Within r2SCAN+rVV10, glassy Si0.53Na0.26Zr0.12Ti0.09O1.61 (remark: a learned potential made the glass; this method failed its lab check; its conductivities tend to be low) is found to have an Allen-Feldman thermal conductivity at 600 K of 0.854 W/mK. glassy Zr0.92Hf0.08O2 was studied in r2SCAN+rVV10 (remark: a learned potential made the glass; this method failed its lab check; its conductivities tend to be low), where its Allen-Feldman thermal conductivity at 100 K equals 0.491 W/mK, its Allen-Feldman thermal conductivity at 150 K equals 0.709 W/mK, its Allen-Feldman thermal conductivity at 200 K equals 0.863 W/mK, its Allen-Feldman thermal conductivity at 250 K equals 0.970 W/mK, its Allen-Feldman thermal conductivity at 400 K equals 1.13 W/mK and its Allen-Feldman thermal conductivity at 500 K equals 1.18 W/mK. Within r2SCAN+rVV10, glassy SiMgOxNy (Si:Mg = 79:21, O:N = 84:16) (remark: a learned potential made the glass; this method failed its lab check; its conductivities tend to be low) is found to have an Allen-Feldman thermal conductivity at 100 K of 0.456 W/mK, an Allen-Feldman thermal conductivity at 150 K of 0.662 W/mK, an Allen-Feldman thermal conductivity at 200 K of 0.809 W/mK, an Allen-Feldman thermal conductivity at 250 K of 0.914 W/mK, an Allen-Feldman thermal conductivity at 400 K of 1.10 W/mK and an Allen-Feldman thermal conductivity at 500 K of 1.16 W/mK. glassy Ta0.73Hf0.19La0.08O2.325 was studied in r2SCAN+rVV10 (remark: a learned potential made the glass; this method failed its lab check; its conductivities tend to be low), where its Allen-Feldman thermal conductivity at 100 K equals 0.358 W/mK, its Allen-Feldman thermal conductivity at 150 K equals 0.473 W/mK, its Allen-Feldman thermal conductivity at 200 K equals 0.557 W/mK, its Allen-Feldman thermal conductivity at 250 K equals 0.619 W/mK, its Allen-Feldman thermal conductivity at 400 K equals 0.725 W/mK and its Allen-Feldman thermal conductivity at 500 K equals 0.760 W/mK. Within r2SCAN+rVV10, glassy P12Se88 (remark: a learned potential made the glass; this method failed its lab check; its conductivities tend to be low) is found to have an Allen-Feldman thermal conductivity at 100 K of 0.118 W/mK, an Allen-Feldman thermal conductivity at 150 K of 0.123 W/mK, an Allen-Feldman thermal conductivity at 200 K of 0.125 W/mK, an Allen-Feldman thermal conductivity at 250 K of 0.126 W/mK, an Allen-Feldman thermal conductivity at 400 K of 0.127 W/mK and an Allen-Feldman thermal conductivity at 500 K of 0.128 W/mK. amorphous Si85Y9Al6 oxynitride with 37% N was studied in r2SCAN+rVV10 (remark: a learned potential made the glass; this method failed its lab check; its conductivities tend to be low), where its Allen-Feldman thermal conductivity at 100 K equals 0.421 W/mK, its Allen-Feldman thermal conductivity at 150 K equals 0.633 W/mK, its Allen-Feldman thermal conductivity at 200 K equals 0.790 W/mK, its Allen-Feldman thermal conductivity at 250 K equals 0.908 W/mK, its Allen-Feldman thermal conductivity at 400 K equals 1.12 W/mK and its Allen-Feldman thermal conductivity at 500 K equals 1.20 W/mK. amorphous Ge17Si14Se57Te12 was studied in r2SCAN+rVV10 (remark: a learned potential made the glass; this method failed its lab check; its conductivities tend to be low), where its Allen-Feldman thermal conductivity at 100 K equals 0.118 W/mK, its Allen-Feldman thermal conductivity at 150 K equals 0.125 W/mK, its Allen-Feldman thermal conductivity at 200 K equals 0.128 W/mK, its Allen-Feldman thermal conductivity at 250 K equals 0.130 W/mK, its Allen-Feldman thermal conductivity at 400 K equals 0.132 W/mK and its Allen-Feldman thermal conductivity at 500 K equals 0.133 W/mK. Within r2SCAN+rVV10, amorphous Bi50Ti50 oxide (remark: a learned potential made the glass; this method failed its lab check; its conductivities tend to be low) is found to have an Allen-Feldman thermal conductivity at 100 K of 0.342 W/mK, an Allen-Feldman thermal conductivity at 150 K of 0.483 W/mK, an Allen-Feldman thermal conductivity at 200 K of 0.587 W/mK, an Allen-Feldman thermal conductivity at 250 K of 0.662 W/mK, an Allen-Feldman thermal conductivity at 400 K of 0.783 W/mK and an Allen-Feldman thermal conductivity at 500 K of 0.820 W/mK. Within r2SCAN+rVV10, glassy As39Sb24Se37 (remark: a learned potential made the glass; this method failed its lab check; its conductivities tend to be low) is found to have an Allen-Feldman thermal conductivity at 600 K of 0.161 W/mK. glassy S18Sb53Se7Te22 was studied in r2SCAN+rVV10 (remark: a learned potential made the glass; this method failed its lab check; its conductivities tend to be low), where its Allen-Feldman thermal conductivity at 600 K equals 0.165 W/mK. amorphous Hf50Mg50 oxide was studied in r2SCAN+rVV10 (remark: a learned potential made the glass; this method failed its lab check; its conductivities tend to be low), where its Allen-Feldman thermal conductivity at 600 K equals 1.05 W/mK. glassy Se94Si6 was studied in r2SCAN+rVV10 (remark: a learned potential made the glass; this method failed its lab check; its conductivities tend to be low), where its Allen-Feldman thermal conductivity at 600 K equals 0.135 W/mK.